Formula, Symmetry, System, Functional, Remark, Result
amorphous oxide of In and Ga in the atomic ratio 2:1, -, "H atom (neighbours Ga at 1.57 Å (which has 4 O), In at 2.10 Å (3 O); nearest O at 2.41 and 2.69 Å) at an O vacancy holding one H (charge -1; as H on metal; the missing O was bonded to 1 In and 2 Ga; nearest metals In at 1.5 Å, Ga at 2.1 Å, Ga at 2.1 Å, In at 3.2 Å and Ga at 3.4 Å)", HSE06 on r2SCAN geometries, "such values missed their lab check, which had only other elements; a learned potential made the glass; the structure isn't a minimum in HSE06; it may ionize in a larger cell; metals trap two of the electrons, and in HSE06 such forms are almost never as stable as charge +1", ²H QCC (C_Q) 0.080 MHz; η (EFG) 0.13
ferroelectric LiTaO₃, R3c, cobalt substitutional on lithium, G0W0@r2SCAN + r2SCAN relaxation energies, less sure for a partly filled d or f shell; the host's gap is unsure; not converged with the cell's size; not checked against measurements, trap level Et − Ev (+3/+2) 1.32 eV
amorphous oxide of In and Zn in the atomic ratio 2:1, -, "O atom (neighbours In at 2.15 Å (which has 6 O), In at 2.16 Å (5 O), In at 2.22 Å (6 O), Zn at 2.39 Å (5 O)), defect-free, melt-quenched sample 5, broadened by 1 eV, energy scale aligned to the experimental peak of ZnO", r2SCAN with half a core hole, such values missed their lab check; a learned potential made the glass, "O K-edge onset energy (σ = 0.25 Mb) 530.85 eV; intensity-weighted mean energy of the O K-edge absorption (528–548 eV) 538.14 eV; location of the 1st of 3 maxima in the O K-edge absorption cross-section 533.2 eV; E_peak (O K-edge XAS, 2nd of 3 peaks) 538.0 eV; energy position of peak 3 of 3 in the O K-edge absorption spectrum 543.7 eV"
Au on Si's site with added H near the interface of SiO2 on Si0.75Ge0.25(001) strained to Si, -, "Si₀.₇₅Ge₀.₂₅ side of interface 1, d = 3.6 Å", DFT-r2SCAN, one site in one model; one charge is only metastable; not checked against measurements, "ε(+1/0) − E_VBM, Si₀.₇₅Ge₀.₂₅ -0.26 eV; ε(-1/-2) − E_VBM, Si₀.₇₅Ge₀.₂₅ 0.68 eV"
cubic InAl₃As₄, P4̄3m, "platinum substitutional on aluminum, atomically ordered alloy", DD-RSH-CAM, -, q_max (stable charge states) 1 e; minimum stable charge q_min -2 e
am-InGaZnO₄ with a surface OH concentration of 6.9 per nm², -, "surface Ga atom (bonded to 3 O, and to N of the adsorbate; 1.5 Å below the adsorbate-free surface's top heavy atom) beside the adsorbed product of the step O-SnMe(NMe2)2* + H2O → O-SnMe(NMe2)(OH)* + HNMe2 (earlier: SnMe(NMe2)3 binds at O-H and loses NMe2 as HNMe2), 0.86 nm⁻² coverage", r2SCAN on r2SCAN+rVV10 geometries, "one small patch, and a learned potential made the glass; the surface is metastable, as it has a lower form; the product may have lower forms", "ground-state q_Bader(Ga) 1.84 e; final-state partial charge on Ga from Bader analysis, including the charge of the core hole 2.21 e"
aqueous-phase B–O bond breaking in the B(OH)F-OSi(OH)₃ borosilicate-glass cluster model by HF and H₃PO₄, -, "3 additional explicit water molecules, 1 M preassociated etchant, associative pathway", ωB97M-V/C-PCM//B3LYP-D4, this method missed its lab check, "Gibbs energy change ΔG for forming the prereaction complex from the separated reactants at 25 °C 23.8 kJ mol⁻¹; activation free energy ΔG‡ from the isolated reactants to TS1 at 25 °C (H transfer with formation of the B-F bond) 32.3 kJ mol⁻¹; G_rel of the 1st intermediate (adduct, T = 25 °C, referenced to separated reactants) 0.8 kJ mol⁻¹; ΔG(TS2, 2 H transfers) vs. separated reactants at 25 °C 33.0 kJ mol⁻¹; ΔG(separated reactants → adduct Int2) at 25 °C -12.7 kJ mol⁻¹; product-complex free energy at 25 °C, referenced to the free reactants -8.4 kJ mol⁻¹"
"surface-bound Ni(CH₃CH(CH₃)NC(CH₃)NC(CH₃)CH₃) on NiAl (100), Al-terminated", -, -, rev-vdW-DF2, this method missed its lab check, "ΔE_form (ref. Ni(s), CH₄(g), NH₃(g), H₂(g)) 4.39 eV"
cubic diamond (C), -, "interstitial magnesium, -2 charge state, 1 × 10²⁰ defects per cm³, excluding phonon scattering by free carriers", PBEsol (partly with r2SCAN force constants) + T-matrix and Boltzmann transport, "the same calculation in r2SCAN missed its lab check on dopants that give free carriers; from a small supercell, whose images affect the defect strongly", relative decrease in lattice thermal conductivity κL at 300 K 80 %; extra thermal resistivity at T = 300 K 1.8 m K/kW
Ga vacancy decorated with H near the interface of a Si₃N₄ overlayer on the polar faces of Al₀.₂₅Ga₀.₇₅N, -, "within Al₀.₂₅Ga₀.₇₅N at 3.2 Å from interface 1, formed by Si₃N₄ and the metal-polar (0001) surface of Al₀.₂₅Ga₀.₇₅N", DFT-HSE06, one site in one model, "M_tot (spin) for charge state -2 0.00 μB; nearest-neighbor distance of the H atom, to N, charge state -2 1.028 Å; IAO partial charge on H (charge state -2) 0.33 e"
porous organosilicate glass (SiCOH) with two methyl groups to three Si (modelled as Si27C18O45H54), -, "reaction Si-O + CH3OH → Si-OCH3 + H-O of one molecule with one Si-O bond, at one 1.61 Å bond picked as typical, with the attacked Si bonded to 4 O, and the leaving O to 2 Si at an angle of 143° to the bond", r2SCAN on r2SCAN+rVV10 geometries, not checked against measurements; the glass is a bond-switching model, pre-reactive complex energy relative to the separated reactants (free molecule and empty glass) -0.28 eV
amorphous oxide of In and Zn in the atomic ratio 5:1, -, "In atom (bonded to 5 O; 1.90 Å from the defect) at an O vacancy (charge +2; the missing O was bonded to 3 In; nearest metals In at 1.9 Å, In at 2.0 Å, In at 2.2 Å, In at 3.7 Å and In at 3.9 Å)", HSE06 on r2SCAN geometries, "such values missed their lab check, which had only other elements; a learned potential made the glass", quadrupole coupling constant C_Q of ¹¹⁵In -203 MHz